Computed values

Task: estimate the DFT-HSE06 result for a Br dopant on a Se site in Hg2SeTe in No. 115 (site fraction 1/8).
Answer: calculated energy separation between the highest filled and lowest empty states 0.000 eV

Q: What does DSH give for a neutral missing Ta atom in TaVO5 in No. 26 (calculated in a cell of 28 atoms)?
A: The calculated energy separation between the highest filled and lowest empty states is 1.324 eV, the total spin moment m_s of the cell is 5 μB and the largest atomic spin magnetic moment is 1.498 μB.

Q: What does GW (G0W0@r²SCAN) give for P substituting for C (next to 1 H) in ZnC4H2O4 in C2/c (6.25% P)?
A: The calculated energy separation between the highest filled and lowest empty states is 3.663 eV.

Q: What does PBEsol+D3 give for a Sb dopant on a Zn site in stannite Cu2ZnSiTe4 (site fraction 1/4)?
A: The calculated energy separation between the highest filled and lowest empty states is 0.000 eV.

Task: estimate the BLYP result for a Ni dopant on a Tl site (site 1 of 2) in RbScTl2Cl6 in No. 146 (site fraction 1/6).
Answer: calculated energy separation between the highest filled and lowest empty states 0.000 eV

Task: estimate the DFT-PBEsol result for SrRuOsO6 in No. 149 (remark: doubtful).
Answer: calculated energy separation between the highest filled and lowest empty states 0.077 eV

Task: estimate the DFT-HSE06 result for an As dopant on a S site (next to 4 Zn) in Cd2Zn3S5 in No. 8 (site fraction 1/15).
Answer: calculated energy separation between the highest filled and lowest empty states 0.000 eV

Task: estimate the DFT-r2SCAN result for an In dopant on a W site in α-WO3 in No. 130 (doped with 25% indium).
Answer: calculated energy separation between the highest filled and lowest empty states 0.000 eV

Task: estimate the HISS result for a neutral missing O atom (site 3 of 4) in Mg7NiO8 in No. 123 (calculated in a cell of 32 atoms).
Answer: calculated energy separation between the highest filled and lowest empty states 1.993 eV, total spin moment m_s of the cell 4 μB and largest atomic spin magnetic moment 1.774 μB

Task: estimate the MS-B86bl result for a neutral missing As atom (site 1 of 2) in In7P2As2Sb3 in No. 1 (calculated in a cell of 28 atoms).
Answer: calculated energy separation between the highest filled and lowest empty states 0.000 eV

Q: What does PBE0-1/3 give for an In dopant on a Pb site in PbBrI in No. 62 (site fraction 1/8)?
A: The calculated energy separation between the highest filled and lowest empty states is 2.064 eV, the total spin moment m_s of the cell is 1 μB and the largest atomic spin magnetic moment is 0.336 μB.

Task: estimate the DFT-PBEsol result for neutral Sn on the Te site (site 1 of 3) in ZrSnS2Te2 in No. 8 (calculated in a cell of 24 atoms).
Answer: calculated energy separation between the highest filled and lowest empty states 0.068 eV

Q: What does DD-r²SCANH give for a P dopant on an O site (4-fold site) in fergusonite LuTaO4 in No. 15 (doped with 3.12% phosphorus)?
A: The calculated energy separation between the highest filled and lowest empty states is 2.598 eV, the total spin moment m_s of the cell is 1 μB and the largest atomic spin magnetic moment is 0.450 μB.

Q: What does DFT-HSE06 give for Na2SVO4F3 in P-1?
A: The calculated energy separation between the highest filled and lowest empty states is 3.321 eV and the largest atomic spin magnetic moment is 1.641 μB.

Q: What does SCAN+rVV10 give for SnGe6Si in Amm2?
A: The calculated energy separation between the highest filled and lowest empty states is 0.000 eV.

Q: What does DFT-PBEsol give for a neutral P-on-Cu antisite in Ca2Mg2CuP3 in P63/mmc (48-atom cell)?
A: The calculated energy separation between the highest filled and lowest empty states is 0.085 eV.

Task: estimate the DFT-PBEsol result for a neutral Ga-on-As antisite (site 3 of 3) in GaAl5P3As3 in Pm (24-atom cell).
Answer: calculated energy separation between the highest filled and lowest empty states 0.000 eV

Q: What does DSH give for Si substituting for Be in wurtzite BeO in P63mc (1 in 24)?
A: The calculated energy separation between the highest filled and lowest empty states is 5.938 eV.

Task: estimate the DFT-HSE06 result for Re substituting for In in zinc-blende InAs in F-43m (6.25% Re).
Answer: calculated energy separation between the highest filled and lowest empty states 0.337 eV

Task: estimate the DFT-HSE06 result for In7PAs4Sb2 in P1.
Answer: calculated energy separation between the highest filled and lowest empty states 0.099 eV

Q: What does BEEF-vdW give for an Ag dopant on a Ge site in chalcopyrite ZnGeAs2 in No. 122 (site fraction 1/8)?
A: The calculated energy separation between the highest filled and lowest empty states is 0.000 eV.

Task: estimate the GAM result for WMo2VTe8 in No. 156.
Answer: calculated energy separation between the highest filled and lowest empty states 0.017 eV

Q: What does DFT-HSE06 give for an O dopant on a N site (site 7 of 7) in Y3Sc4N7 in No. 107 (doped with 14.3% oxygen)?
A: The calculated energy separation between the highest filled and lowest empty states is 0.000 eV.

Task: estimate the DFT-HSE06 result for HfV6Ge6 in No. 191.
Answer: calculated energy separation between the highest filled and lowest empty states 0.000 eV

Task: estimate the DFT-HSE06 result for a C dopant on a N site (site 3 of 4) in Sc6InN7 in No. 139 (doped with 7.14% carbon) (remark: doubtful: the cell isn't fully relaxed).
Answer: calculated energy separation between the highest filled and lowest empty states 0.000 eV

Q: What does TASK give for a Pb dopant on an In site (5-fold site) in Mg3In2O6 in No. 160 (site fraction 1/6)?
A: The calculated energy separation between the highest filled and lowest empty states is 0.000 eV.

Task: estimate the DFT-HSE06 result for Au substituting for V in scheelite-type YVO4 in I41/a (1 in 4).
Answer: calculated energy separation between the highest filled and lowest empty states 1.291 eV, total spin moment m_s of the cell 2 μB and largest atomic spin magnetic moment 0.449 μB

Task: estimate the DFT-HSE06 result for Ti substituting for Nb (site 2 of 4) in TaNb7As3P5 in C2 (1 in 14).
Answer: calculated energy separation between the highest filled and lowest empty states 0.000 eV

Task: estimate the rev-vdW-DF2 result for I substituting for Se in PtSSe in R-3m (1 in 8).
Answer: calculated energy separation between the highest filled and lowest empty states 0.000 eV

Q: What does DFT-HSE06 give for a Ti dopant on a Ga site in In3GaP3As in No. 38 (site fraction 1/4)?
A: The calculated energy separation between the highest filled and lowest empty states is 1.490 eV, the total spin moment m_s of the cell is 1 μB and the largest atomic spin magnetic moment is 0.866 μB.

Task: estimate the rVV10 result for neutral S on the Te site (site 2 of 3) in In8Te3Se4S in No. 156 (calculated in a cell of 48 atoms).
Answer: calculated energy separation between the highest filled and lowest empty states 0.034 eV

Q: What does rev-vdW-DF2 give for a P dopant on a S site (site 4 of 4) in ZrSn3S8 in No. 164 (site fraction 1/24)?
A: The calculated energy separation between the highest filled and lowest empty states is 0.075 eV.